First-principles data

triclinic AsBrI₆Mg₂ (space group P1̄, No. 2) by r2SCAN with independent particles and HSE06's gap → ν_d 8.4, difference in optical absorption threshold between polarizations 0.17 eV, electronic contribution to the relative permittivity at the independent-particle level 4.88, theoretical maximum solar cell efficiency for a film 500 nm thick 2.1 %, optical absorption coefficient α at 589 nm 0.00 per μm
trigonal Ga₆N₅O (space group P3m1, No. 156) by PBEsol → magnetization M 0.0 μB per atom
CuBe2BS4 (space group I-42m) by HISS → theoretical E_g (HISS) 3.95 eV, theoretical difference between the lowest direct and fundamental band gaps (E_dir − E_g) in HISS 0.03 eV
monoclinic Hg₃MoO₄ (space group P2/c, No. 13) by r2SCAN+rVV10 → theoretical band gap 1.2 eV
cubic CsKO₃Pb₂ (space group P2₁3, No. 198), temperature: 300 by Boltzmann equation in PET-MAD, on a structure that the potential relaxed and DFT didn't → mean ratio of phonon linewidth to phonon frequency at 300 K from the Boltzmann equation with MLIP force constants 21.72 %
Heusler Ru₂SnTi (space group Fm3̄m, No. 225) by r²SCAN → V/N 15 Å3/atom
triclinic Ag(C₃H₄N₂)₂(BF₄) (space group P1̄, No. 2), (100) surface plane by r2SCAN+D4 → surface energy per unit area 0.1 J m⁻²
rhombohedral B₂GaLuO₆ (space group R3̄, No. 148) by r2SCANh → ΔH_f -2.9 eV atom⁻¹
tetragonal HgSe₃Zn₂ (space group I4̄m2, No. 119) by r2SCAN+rVV10 → D_calc 6.43 g/cc, ΔE vs. competing phases 22 meV/atom, cohesive energy per atom 2.65 eV atom⁻¹
cubic Be₄CoSi (space group F4̄3m, No. 216) by r²SCAN → ΔH_f -0.1 eV atom⁻¹
cubic GaLu₃N (space group Pm3̄m, No. 221), spin-orbit: if heavy by the Boltzmann equation for a metal (r2SCAN, scaled by Ziman's formula, with PBEsol's spin-orbit correction) → phonon-limited resistivity at 77 K from the Ziman formula (r2SCAN, including any spin-orbit correction) 4.51 μΩ cm
orthorhombic Al₂Ca₃Ge₂ (space group Immm, No. 71) by r²SCAN → D_calc 3.05 g/cc, ΔE vs. competing phases -12 meV/atom, cohesive energy per atom 3.64 eV atom⁻¹, electronic density of states at the Fermi level N(E_F) 0.25 per eV per atom
rhombohedral AsBi₃ (space group R3̄m, No. 166) by r2SCAN+rVV10 → D_calc 9.17 g/cc, ΔE vs. competing phases 46 meV/atom, cohesive energy per atom 2.65 eV atom⁻¹, electronic density of states at the Fermi level N(E_F) 0.11 per eV per atom
rhombohedral NiO₃Rh (space group R3̄, No. 148) by r2SCAN+U → shear modulus 65 GPa, elastic modulus (E) 177 GPa
tetragonal GeSi₁₃Ta₃W₄ (space group I4mm, No. 107) by r2SCAN+rVV10 → theoretical band gap 0.0 eV
tetragonal Cu₃PS₄ (space group I4̄2m, No. 121) by r²SCAN → ΔH_f -0.4 eV atom⁻¹
1T-Te₂Zr (space group P3̄m1, No. 164) by r2SCAN+D4 → total solar absorptance of a smooth, flat surface 58 %, plasmonic figure of merit −ε′/ε″ at 633 nm 0.26, reflectance at 633 nm 49 %, ΔR between polarizations at 633 nm 32 points
Ag9Zn2Si2 (space group I-43m) by r²SCAN → D_calc 8.99 g/cc, ΔE vs. competing phases 110 meV/atom, cohesive energy per atom 2.84 eV atom⁻¹, electronic density of states at the Fermi level N(E_F) 0.33 per eV per atom
trigonal B₅Cr₂ (101̄2) (space group P3̄m1, No. 164) by r²SCAN → surface energy per unit area 2.6 J m⁻²
hexagonal Ba₃OSn (space group P6₃/mmc, No. 194) by HSE06 → theoretical band gap 0.1 eV
BeGaBO4 (space group R-3) by r²SCAN → phonon thermal conductivity κ_ph in the direction where it is highest, from the Boltzmann equation with r2SCAN at 300 K 17.52 W m-1 K-1, r2SCAN lattice thermal conductivity to linear CTE ratio κ_L/α at 300 K 4.87 MW/m
Be2Al2CSe3 (space group P-4m2) by r²SCAN → V/N 17 Å3/atom
monoclinic Na₂O₃Se (space group P2₁/c, No. 14) by the Bethe-Salpeter equation (on r2SCAN's bands) → S_1 exciton binding energy (BSE) 1.472 eV, singlet–triplet exchange splitting of the lowest exciton 882.0 meV, first bright exciton's oscillator strength in its most strongly absorbed polarisation 3.8 per nm³, first bright exciton's total oscillator strength 1.26 per nm³, energy of the first non-dark singlet exciton relative to the lowest singlet 0.000 meV, energy of the first bright exciton relative to the lowest singlet exciton 0.000 meV
monoclinic MgNiO₇P₂ (space group Cc, No. 9) by r2SCAN+U → K_0 115 GPa
MgHf4S8 (space group F-43m) by r2SCAN+rVV10 → magnetization M 0.0 μB per atom
monoclinic FeKS₂ (010) (space group C2/c, No. 15) by r²SCAN → ionisation energy 4.6 eV
rhombohedral AlInSb₂ (space group R3m, No. 160), temperature: 600, bands: hse06, carriers: holes, doping: 19 by AMSET without the carriers' screening of phonons (r2SCAN's bands fitted to HSE06's, with spin-orbit coupling) → p-type carrier mobility at 600 K computed with AMSET 190 cm²/Vs, hole mobility μ_h at 600 K along the second-highest-mobility axis (AMSET) 250 cm²/Vs, relative contribution of polar optical phonons to hole scattering in the pure crystal at 600 K 84 %, hole POP scattering rate at 600 K (undoped crystal) 23.9 per ps, hole mobility at p = 10¹⁹ cm⁻³ and 600 K (AMSET) 107 cm²/Vs, AMSET-predicted p-type electrical conductivity at a carrier density of 10¹⁹ cm⁻³ and T = 600 K 171 S/cm
trigonal Hf₃Se₄Te₂ (space group P31m, No. 157) by r2SCAN+rVV10 → K_0 31 GPa
BaCu2O (space group P4/nmm) by r²SCAN → magnetization M 0.0 μB per atom
Ni2Pd5 (space group I4/mmm) by r²SCAN → shear modulus 64 GPa, elastic modulus (E) 172 GPa
cubic AsB₄P₃ (space group P4̄3m, No. 215), temperature: 300 by Boltzmann equation in r2SCAN → mean phonon thermal conductivity at 300 K calculated with the r2SCAN functional 334.9 W m-1 K-1, worst-direction phonon thermal conductivity k_ph at 300 K (Boltzmann transport, r2SCAN) 334.90 W m-1 K-1, lattice thermal conductivity anisotropy ratio κ_max/κ_min at 300 K (BTE, r2SCAN) 1.00, average relative linewidth ⟨Γ/ω⟩ at 300 K from the r2SCAN phonon Boltzmann equation 0.14 %, proportion of κ_L due to wave-like phonon tunnelling at 300 K (Boltzmann equation, r2SCAN) 0.12 %
orpiment (As2S3) (space group P21/c) by an optimally tuned hybrid (PBE-based, with a spin-orbit correction) → theoretical E_g^dir − E_g (optimally tuned hybrid) 0.25 eV